DFT-r2SCAN run on SnCuPdCo (P3m1) finished: volume = 16.1 Å³/atom
DFT-HSE06 run on In3Se2S2 (Imma) (remark: doubtful: the cell and its end members may not have kept one structure) finished: energy of mixing from In3S4 and In3Se4 in the Fd-3m structure = 5.405 meV/atom
DFT-r2SCAN run on InCuCoSb (Pmn21) finished: bulk modulus = 113 GPa
DFT-PBEsol run on TiSiO4 (F-43m), aluminum on the silicon site, 1 in 4 finished: net spin moment of the cell = 0.980 μB, largest spin moment on one atom = 0.083 μB
DFT-HSE06 run on Ag2GeS3 (Cm), O substituting for S (next to 2 Ag and 2 Ge), 1 in 18 finished: lattice constant a = 7.114 Å, lattice constant b = 12.04 Å, lattice constant c = 6.314 Å, mean distance from the doped site to its 4 nearest neighbours = 2.524 Å, change in volume per atom = -0.703 %
r2SCAN+rVV10 run on Al8Cu3Ru (Pm-3m), iron on the aluminum site, 1 in 32 finished: substitution energy = 1.50 eV
DFT-r2SCAN run on LaYPd2 (P4/mmm), Ni substituting for Pd, 1 in 16 finished: lattice constant a = 3.547 Å, lattice constant c = 7.255 Å, mean distance from the doped site to its 13 nearest neighbours = 3.220 Å, change in volume per atom = -0.579 %
DFT-PBEsol run on Sn4Ni2Pd (C2/m) finished: density of states within about 0.2 eV of the Fermi level = 0.378 states/eV per atom, shear modulus (Hill average) = 48.82 GPa, Young's modulus (Hill average) = 128.1 GPa, Poisson's ratio (Hill average) = 0.312, longitudinal speed of sound in a polycrystal = 4.456 km/s, transverse speed of sound in a polycrystal = 2.329 km/s
DFT-r2SCAN run on CoCs2S2F (P-3m1), potassium on the cesium site, 1 in 8 finished: theoretical widest gap near the Fermi level = 1.275 eV, theoretical gap between filled and empty levels = 1.275 eV
PET-OMat-S (machine-learned potential) run on Ca3LaRh4Sn8 (Cm) finished: transverse speed of sound in a polycrystal = 1.923 km/s, elastic Debye temperature = 224.8 K
MS2 run on Sc3PdPt2Sn3 (P-62m) finished: volume = 19.1 Å³/atom
DFT-HSE06 run on Ag4Zn3 (I4/mmm), (100) surface, 4.6 Å film finished: work function = 4.01 eV
DFT-HSE06 run on Cu2HgSiTeS3 (Cm) finished: energy of formation = -0.41 eV/atom
EV93 run on MgRbBO3 (P213) finished: median energy of the optical transitions = 13.15 eV
DFT-r2SCAN run on Hf2ZrRu9C3 (P-3m1) finished: density = 11.49 g/cm³, mean distance to the nearest neighbour = 2.199 Å, lattice constant a = 5.747 Å, lattice constant c = 7.043 Å, mean distance from Hf to its 12 nearest neighbours = 2.872 Å, mean distance from Zr to its 12 nearest neighbours = 2.878 Å
DFT-HSE06 run on InMnLa3S7 (P63) (remark: not the ground state) finished: bulk modulus = 52 GPa
SevenNet-0 (machine-learned potential) run on Cu2NiRu (R3m) finished: bulk modulus = 169 GPa
PET-OMat-S (machine-learned potential) run on InMg5 (R32), (10-10) surface plane, 9.5 Å film finished: surface energy = 0.64 J/m2
DFT (LDA) run on Sn6Au2Pd, (100)-oriented slab, about 10 Å thick (on the ordered crystal's own axes) (remark: doubtful) finished: density of states within about 0.2 eV of the Fermi level = 0.539 states/eV per atom
DFT-PBEsol run on CuPd2Zr, (100)-oriented slab, about 8 Å thick ({110} on the underlying tetragonal axes), with Ni for the outermost Cu finished: mean distance to the nearest neighbour = 2.679 Å, height between the outermost atoms = 5.861 Å, distance from a replaced site to the nearest atom of the rest of the film = 2.613 Å
HISS run on IrZr (Cmcm) finished: density of states within about 0.2 eV of the Fermi level = 0.256 states/eV per atom
mBEEF run on Ga4InAs4Sb (Cm), neutral gallium vacancy defect (site 3 of 4), 30-atom cell, from the pure elements (remark: doubtful: it includes the strain energy of another functional's geometry) finished: defect formation energy = 3.60 eV
BLYP run on NbTaHf2C4 (I4/mmm), chlorine on the carbon site (next to 4 Hf, 1 Nb and 1 Ta), 1 in 16 (remark: doubtful: it includes the strain energy of another functional's geometry) finished: substitution energy = 2.37 eV
SevenNet-l3i5 (machine-learned potential) run on ZnCo2Si (P4/mmm) finished: energy of formation = -0.39 eV/atom
HSEsol run on NiIrMo2Ge2 (P-4m2), (001) surface plane, 6.3 Å film finished: density of states within about 0.2 eV of the Fermi level = 0.323 states/eV per atom, spin polarisation near the Fermi level = 36.39 %, largest spin moment on one atom = 1.202 μB
rev-vdW-DF2 run on HfRuCoAl (F-43m) finished: density of states within about 0.4 eV of the Fermi level = 0.229 states/eV per atom
OFR2 run on Ga5NAs4 (Imm2), neutral arsenic vacancy defect (site 2 of 2), 30-atom cell, from the pure elements (remark: doubtful: it includes the strain energy of another functional's geometry) finished: defect formation energy = 2.90 eV
SevenNet-l3i5 (machine-learned potential) run on perovskite IrCaO3, (001) surface plane, 5.3 Å film finished: surface energy = 1.07 J/m2
DFT-r2SCAN run on NiSrSe2 (Cmcm) finished: lattice constant a = 6.921 Å, lattice constant b = 10.54 Å, lattice constant c = 5.377 Å, density = 5.153 g/cm³, mean distance to the nearest neighbour = 2.541 Å, mean distance from Ni to its 4 nearest neighbours = 2.351 Å
HSE06+D3(BJ) run on Sn4S3SeTe4 (P3m1), neutral tellurium vacancy defect (site 1 of 4), 36-atom cell (remark: doubtful: the cells may differ in a second way, such as a distortion that only some of them made, so their differences needn't come from the stated change) finished: density of states within about 0.4 eV of the Fermi level = 0.131 states/eV per atom
mTASK run on Hg2Cd2MgSe5 (I-4m2), (100) surface plane, 4.3 Å film finished: ionization energy = 5.61 eV
DFT-r2SCAN run on Hf2CBi (P63/mmc) finished: lattice constant a = 3.446 Å, lattice constant c = 14.10 Å, density = 13.24 g/cm³, mean distance to the nearest neighbour = 2.501 Å, shortest distance between two atoms = 2.306 Å